Computed values

r2SCAN+rVV10 predicts that CsNb3Sn5 [P6/mmm] has an incompressibility of 84 GPa.

r2SCAN meta-GGA gives Os3As2S4 [P21/c] an incompressibility of 174 GPa.